According to r²SCAN, Sc4Ta2C5 (#10) (remark: the magnetic order is undecided) has a largest local moment of 0.03 Bohr magnetons, a saturation magnetic polarisation Js of 0.04 T and an abs(P(EF)) of 31 %. At the r²SCAN level, Ga7TcSi7O24(PO4) (#1) shows an E_form of -2.42 eV/atom.